First-principles data

Task: estimate the HLE16 result for a (11-20)-oriented trigonal SrMg5P4 surface in P-3m1 (4.2 Å thin film).
Answer: EA 2.86 eV

Task: estimate the DFT-PBEsol result for the V_Ag^{×} defect (16-fold site) in cubic CaAg5 in F-43m (supercell size: 24 atoms) (remark: doubtful: a label or description may not fit the structure that was computed).
Answer: density of states within about 0.4 eV of the Fermi energy 0.366 states/eV per atom

Q: What does EAM (force field) give for hexagonal TiCuAl in P-6m2 (remark: doubtful: it relaxed to a cell whose proportions differ from the given one's by over 8%)?
A: The lowest q = 0 optical phonon frequency ν_opt (minus sign if imaginary) is -59.59 cm⁻¹.

Q: What does r2SCAN+rVV10 give for monoclinic TiMo3STe7 in Pm?
A: The unit-cell parameter a is 6.149 angstrom, the unit-cell parameter b is 3.524 angstrom and the lattice parameter c is 13.97 angstrom.

Q: What does DFT (r2SCAN) give for the O_i^{×} defect in orthorhombic MgHgSe2 in Pmn2_1 (supercell size: 32 atoms)?
A: The maximum change in position of a host atom is 0.779 angstrom.

Task: estimate the BEEF-vdW result for a (010)-oriented orthorhombic Ir3B2 surface in Fdd2 (12.0 Å thin film) (remark: doubtful: it includes the strain energy of another functional's geometry).
Answer: E_surf 2.58 J m-2

Task: estimate the MACE-MPA-0 (machine-learned potential) result for ZrInSn2 in P4/mmm.
Answer: compression modulus 75 GPa

Q: What does hybrid DFT (HSE06) give for a (110)-oriented tetragonal CsClF surface in I4/mmm (12.0 Å thin film)?
A: The E_surf is 0.09 J m-2.

Q: What does DFT-PBEsol give for tetragonal Sc5Ag4In in P4/mmm?
A: The volume per atom is 19.8 A^3/atom.

Q: What does MACE-MPA-0 (machine-learned potential) give for the Hf_Pd^{×} defect (site 3 of 4) in tetragonal LaHf2Pd9 in P4/mmm (24-atom host supercell, chemical potentials taken from the elemental phases)?
A: The formation energy E_f is 1.93 eV.

Task: estimate the hybrid DFT (HSE06) result for Ca2H3Br in P-3m1.
Answer: calculated minimum direct band gap 2.860 eV

Q: What does DFT (r2SCAN) give for vanadium substituting for Mn in orthorhombic MnFePtNi5 in Pmmm (1 out of 4)?
A: The ΔE_sub is 0.36 eV.

Q: What does rev-vdW-DF2 give for a (101) film of NiCuIn4 (around 7 Å thick, {111} surface in the parent cubic setting, substitutional Au on the outermost In sites)?
A: The work function Φ is 5.04 eV.

Task: estimate the BEEF-vdW result for the Li_W defect in orthorhombic tungsten diphosphide (25% Li substitution).
Answer: density of states within about 0.4 eV of the Fermi energy 0.262 states/eV per atom

Task: estimate the DFT (r2SCAN) result for a (10-10) film of FeGa2Al6 (thickness ≈ 12 Å, indices referred to the ordered cell, Zr substituted for the outermost Al).
Answer: net magnetic moment μ 0.14 Bohr magnetons per atom

Task: estimate the HSE03 result for the (010) surface of Au4InSn2 in Pbam (15.6 Å film).
Answer: calculated VBM–CBM gap 0.00 eV